Simulation summary

| compound | space group | system | method | remark | result |
|---|---|---|---|---|---|
| Fe3Ge | Pm-3m, No. 221 | Zn(Ge) defect, doped with 25% zinc | PBEsol+DMFT | - | long-time d-shell moment in the paramagnet (maximum over sites) 1.764 μB; max. instantaneous d moment 2.311 μB |
| ScMnFe4 | F-43m, No. 216 | neutral v(Mn) defect, 24 atoms per supercell | PBEsol+DMFT | - | long-time d-shell moment in the paramagnet (maximum over sites) 3.673 μB; max. instantaneous d moment 3.808 μB |
| La2CrIr3P4 | P-4m2, No. 115 | neutral Cr(P) defect (site 1 of 3), 30 atoms per supercell | PBEsol+DMFT | not the ground state | long-time d-shell moment in the paramagnet (maximum over sites) 2.736 μB; max. instantaneous d moment 3.180 μB |
| ordered Zr0.6Ti0.4O | C2/m, No. 12 | - | PBEsol+DMFT | - | long-time d-shell moment in the paramagnet (maximum over sites) 0.212 μB; max. instantaneous d moment 1.463 μB; quasiparticle mass enhancement 1.263 |
| Co3Cu | P-6m2, No. 187 | Al(Co) defect (site 2 of 4), doped with 16.7% aluminum | PBEsol+DMFT | - | long-time d-shell moment in the paramagnet (maximum over sites) 1.017 μB; max. instantaneous d moment 1.644 μB |
| Ti10FeSb5 | C2, No. 5 | neutral v(Sb) defect (next to 2 Fe and 8 Ti), 32 atoms per supercell | PBEsol+DMFT | - | long-time d-shell moment in the paramagnet (maximum over sites) 0.339 μB; max. instantaneous d moment 1.844 μB |
| (110)-oriented Sc4TiIn5 surface | P4/mmm, No. 123 | 6.6 Å thick | PBEsol+DMFT | - | long-time d-shell moment in the paramagnet (maximum over sites) 0.850 μB; max. instantaneous d moment 1.826 μB; quasiparticle mass enhancement 1.226 |
| IrNi3 | P4/mmm | (110) surface, 5.5 Å film | PBEsol+DMFT | - | long-time d-shell moment in the paramagnet (maximum over sites) 0.592 μB; max. instantaneous d moment 1.051 μB; quasiparticle mass enhancement 2.000 |